{"formula": "Cs2BaSrF6", "sg": "Fm-3m", "xc": "TPSS", "remark": "doubtful: it includes the strain energy of another functional's geometry", "formation energy [eV per atom]": -3.38}
{"formula": "Y4Fe4B3C", "sg": "I4mm", "xc": "DFT-PBEsol", "remark": "doubtful: it relaxed to a cell whose proportions differ from the given one's by over 8%", "formation energy [eV per atom]": -0.41}
{"formula": "AlLa2Y", "sg": "P4/mmm", "xc": "PET-OMAD-S (machine-learned potential)", "remark": "doubtful: it relaxed to a cell whose proportions differ from the given one's by over 8%", "formation energy [eV per atom]": -0.07}
{"formula": "SrRhGa", "sg": "P4/nmm", "xc": "DFT (LDA)", "formation energy [eV per atom]": -0.67}
{"formula": "V3Au2", "sg": "I4/mmm", "xc": "DFT-HSE06", "formation energy [eV per atom]": -0.09}
{"formula": "BaNi2Sn2O7", "sg": "I4/mmm", "xc": "DFT-HSE06", "remark": "not the ground state", "formation energy [eV per atom]": -1.80}
{"formula": "ZnZr2Sn", "sg": "I4/mmm", "xc": "r2SCAN-L", "formation energy [eV per atom]": -0.38}
{"formula": "Lu3As2S", "sg": "P-3m1", "xc": "MACE-MPA-0 (machine-learned potential)", "formation energy [eV per atom]": -1.64}
{"formula": "Mg7Sn", "sg": "P-6m2", "xc": "BEEF-vdW", "formation energy [eV per atom]": -0.03}
{"formula": "ScInGaAl", "sg": "Pmmm", "xc": "TM", "formation energy [eV per atom]": -0.43}
{"formula": "Sc2TiO5", "sg": "Cmcm", "xc": "DFT-r2SCAN", "formation energy [eV per atom]": -3.67}
{"formula": "CdPbP2", "sg": "I-42d", "xc": "DFT (LDA)", "formation energy [eV per atom]": 0.09}
{"formula": "VSTe", "sg": "P-6m2", "xc": "r2SCAN+rVV10", "formation energy [eV per atom]": -0.68}
{"formula": "K2SbBr5", "sg": "C2", "xc": "rMS-RPBEl", "formation energy [eV per atom]": -1.21}
{"formula": "MoIrGe", "sg": "F-43m", "xc": "DFT-HSE06", "formation energy [eV per atom]": -0.16}
{"formula": "Cs4Ca2MgZnAs4", "sg": "I-42m", "xc": "DFT (LDA)", "remark": "doubtful: it includes the strain energy of another functional's geometry", "formation energy [eV per atom]": -0.73}
{"formula": "MgCdZnTeSe2", "sg": "C2", "xc": "PET-MAD-S 1.6 (machine-learned potential)", "formation energy [eV per atom]": -0.92}
{"formula": "Zr3N2", "sg": "R-3c", "xc": "DFT-PBEsol", "formation energy [eV per atom]": -1.59}
{"formula": "ZrTiSi2O8", "sg": "C222", "xc": "DFT (LDA)", "remark": "doubtful: it includes the strain energy of another functional's geometry", "formation energy [eV per atom]": -3.25}
{"formula": "FeMn3B2", "sg": "Fmm2", "xc": "DFT-r2SCAN", "formation energy [eV per atom]": -0.07}
{"formula": "NaSr2Nb3O10", "sg": "P4/mmm", "xc": "DFT-r2SCAN", "formation energy [eV per atom]": -2.99}
{"formula": "Mo2NiAl3", "sg": "R-3m", "xc": "MS-B86bl", "formation energy [eV per atom]": -0.34}
{"formula": "LuTi2Al3Ga", "sg": "Fmm2", "xc": "DFT-HSE06", "formation energy [eV per atom]": -0.49}
{"formula": "WCo2", "sg": "Fd-3m", "xc": "DFT-HSE06", "formation energy [eV per atom]": 0.10}
{"formula": "CsKRbLaI6", "sg": "R3", "xc": "DFT-PBEsol", "formation energy [eV per atom]": -1.68}
{"formula": "PdNiSi2", "sg": "P4/mmm", "xc": "DFT (LDA)", "remark": "doubtful: it includes the strain energy of another functional's geometry", "formation energy [eV per atom]": -0.35}
{"formula": "W2MnSe4Te2", "sg": "P3m1", "xc": "DFT-HSE06", "remark": "not the ground state; doubtful: it includes the strain energy of another functional's geometry", "formation energy [eV per atom]": -0.41}
{"formula": "Cs4AgAuPAs", "sg": "Cm", "xc": "DFT-r2SCAN", "formation energy [eV per atom]": -0.53}
{"formula": "PbGe3", "sg": "R3m", "xc": "rMS-RPBEl", "remark": "doubtful: it includes the strain energy of another functional's geometry", "formation energy [eV per atom]": 0.19}
{"formula": "Ba4AsSe2Cl", "sg": "P2/m", "xc": "DFT-HSE06", "formation energy [eV per atom]": -2.07}
{"formula": "Cu2HgSiSe2Te2", "sg": "C2", "xc": "PET-MAD-S 1.6 (machine-learned potential)", "formation energy [eV per atom]": -0.24}
{"formula": "AlTiSiN", "sg": "P63mc", "xc": "MACE-MPA-0 (machine-learned potential)", "remark": "doubtful: it relaxed to a cell whose proportions differ from the given one's by over 8%", "formation energy [eV per atom]": -0.51}